Compound & Case & Method & Remark & Result \\
\hline
CH2C(CH)N* → CH2CN* + CH* on Si-terminated TaSi2(10-12) & - & harmonic transition-state theory on rev-vdW-DF2 & this method missed its lab check on barriers & base-10 logarithm of the forward reaction rate constant in s⁻¹ at 200 °C 5.9; base-10 logarithm of the forward reaction rate constant in s⁻¹ at 300 °C 7.2; base-10 logarithm of the forward reaction rate constant in s⁻¹ at 400 °C 8.1; log10 of the reverse rate constant in s⁻¹ at 300 °C, per site at unit coverages 8.5 \\
the reaction Al(CH3)2Cl2* → Al(CH3)2Cl* + Cl* on Al-terminated γ-TiAl(110) & - & harmonic transition-state theory on optB88-vdW//rev-vdW-DF2 & the same calculation in rev-vdW-DF2 missed its lab check on barriers; no saddle was found on the path & base-10 logarithm of the forward reaction rate constant in s⁻¹ at 200 °C 4.7; base-10 logarithm of the forward reaction rate constant in s⁻¹ at 300 °C 5.9; base-10 logarithm of the forward reaction rate constant in s⁻¹ at 400 °C 6.8; log10 of the reverse rate constant in s⁻¹ at 300 °C, per site at unit coverages 7.4 \\
the reaction CH3NH* → CH3N* + H* on Mo(321) & - & harmonic transition-state theory on RPBE//rev-vdW-DF2 & - & base-10 logarithm of the forward reaction rate constant in s⁻¹ at 200 °C 2.2; base-10 logarithm of the forward reaction rate constant in s⁻¹ at 300 °C 4.1; base-10 logarithm of the forward reaction rate constant in s⁻¹ at 400 °C 5.5; log10 of the reverse rate constant in s⁻¹ at 300 °C, per site at unit coverages -0.7 \\
HI(a) → H(a) + I(a) dissociation step on the Co(0001) facet & - & harmonic transition-state theory on r²SCAN+rVV10//rev-vdW-DF2 & the same calculation in rev-vdW-DF2 missed its lab check on barriers; no saddle was found on the path & base-10 logarithm of the forward reaction rate constant in s⁻¹ at 200 °C 12.3; base-10 logarithm of the forward reaction rate constant in s⁻¹ at 300 °C 12.6; base-10 logarithm of the forward reaction rate constant in s⁻¹ at 400 °C 12.8; log10 of the reverse rate constant in s⁻¹ at 300 °C, per site at unit coverages -6.5; log10 of the reactive sticking coefficient at 300 °C 0.0 \\
bond-breaking step that turns adsorbed HfNCl3 into adsorbed HfNCl2 plus chlorine adatom on Hf/N-terminated HfN(100) & - & harmonic transition-state theory on r²SCAN+rVV10//rev-vdW-DF2 & the same calculation in rev-vdW-DF2 missed its lab check on barriers; the program warned about an electronic state & base-10 logarithm of the forward reaction rate constant in s⁻¹ at 200 °C 5.4; base-10 logarithm of the forward reaction rate constant in s⁻¹ at 300 °C 6.7; base-10 logarithm of the forward reaction rate constant in s⁻¹ at 400 °C 7.6; log10 of the reverse rate constant in s⁻¹ at 300 °C, per site at unit coverages 9.7 \\
reaction Ru(acac)3* + O* → Ru(acac)2* + CH3C(O)2CHC(CH3)O* on Ru(0001) precovered with 5.0 O per nm² & 1.59 nm² cell, acac: acetylacetonate & harmonic transition-state theory on optB88-vdW//rev-vdW-DF2 & the same calculation in rev-vdW-DF2 missed its lab check on clean surfaces' barriers; the barrier may be far too high, as the path may not begin at the reactant's lowest pose; the barrier may be too low, as DFT didn't follow the whole path; DFT didn't follow the whole path; may be too fast, as any rise to the separated fragments isn't counted & log10 of the forward rate constant in site⁻¹ s⁻¹ at 200 °C and unit coverages -4.8; log10 of the forward rate constant in site⁻¹ s⁻¹ at 300 °C and unit coverages -1.8; log10 of the forward rate constant in site⁻¹ s⁻¹ at 400 °C and unit coverages 0.4 \\
surface decomposition of CCN* to C2* + N* on the Al termination of RuAl(100) & - & harmonic transition-state theory on r²SCAN+rVV10//rev-vdW-DF2 & the same calculation in rev-vdW-DF2 missed its lab check on barriers; a much lower path may exist & base-10 logarithm of the forward reaction rate constant in s⁻¹ at 200 °C -13.9; base-10 logarithm of the forward reaction rate constant in s⁻¹ at 300 °C -9.3; base-10 logarithm of the forward reaction rate constant in s⁻¹ at 400 °C -5.9; log10 of the reverse rate constant in s⁻¹ at 300 °C, per site at unit coverages -6.4 \\
reaction cyclo[CH(Si)CHCHCHCH]* → (Cp)* + Si* on Si-terminated Mo3Si(110) & - & harmonic transition-state theory on RPBE//rev-vdW-DF2 & - & base-10 logarithm of the forward reaction rate constant in s⁻¹ at 200 °C 7.9; base-10 logarithm of the forward reaction rate constant in s⁻¹ at 300 °C 8.7; base-10 logarithm of the forward reaction rate constant in s⁻¹ at 400 °C 9.2; log10 of the reverse rate constant in s⁻¹ at 300 °C, per site at unit coverages 8.2 \\
chlorine transfer from adsorbed MoCl2 to the Si-terminated (10-11) surface of hexagonal MoSi2 to form adsorbed MoCl & - & harmonic transition-state theory on optB88-vdW//rev-vdW-DF2 & the same calculation in rev-vdW-DF2 missed its lab check on barriers; a bond is so stretched that an adsorbate may be little more than its pieces; the barrier may be too low, as DFT didn't follow the whole path; the barrier may be far too high, as the path may not begin at the reactant's lowest pose; the path may not begin at the reactant's pose & base-10 logarithm of the forward reaction rate constant in s⁻¹ at 200 °C 8.0; base-10 logarithm of the forward reaction rate constant in s⁻¹ at 300 °C 8.8; base-10 logarithm of the forward reaction rate constant in s⁻¹ at 400 °C 9.3 \\
loss of a C atom from CCN* to the Co/Si-terminated CoSi(100) surface, leaving CN* + C* & - & harmonic transition-state theory on optB88-vdW//rev-vdW-DF2 & the same calculation in rev-vdW-DF2 missed its lab check on barriers & base-10 logarithm of the forward reaction rate constant in s⁻¹ at 200 °C -3.6; base-10 logarithm of the forward reaction rate constant in s⁻¹ at 300 °C -0.6; base-10 logarithm of the forward reaction rate constant in s⁻¹ at 400 °C 1.6 \\
elementary step SiH4(ad) → SiH3(ad) + H(ad) on acac-modified Rh(111) (ligand density 1.3 nm⁻²) & 1.57 nm² cell, acac: acetylacetonate & harmonic transition-state theory on rev-vdW-DF2 & this method missed its lab check on clean surfaces' barriers; it may split as it lands; the path may rise further; only an estimate, as no saddle converged; further bonds break past the saddle & base-10 logarithm of the forward reaction rate constant in s⁻¹ at 200 °C 12.3; base-10 logarithm of the forward reaction rate constant in s⁻¹ at 300 °C 12.3; base-10 logarithm of the forward reaction rate constant in s⁻¹ at 400 °C 12.3 \\
the reaction Mo(H2O)N* → MoN* + H2O* on Mo/N-terminated β-Mo2N(001) & - & harmonic transition-state theory on RPBE//rev-vdW-DF2 & - & base-10 logarithm of the forward reaction rate constant in s⁻¹ at 200 °C 6.5; base-10 logarithm of the forward reaction rate constant in s⁻¹ at 300 °C 7.6; base-10 logarithm of the forward reaction rate constant in s⁻¹ at 400 °C 8.4; log10 of the reverse rate constant in s⁻¹ at 300 °C, per site at unit coverages 11.3 \\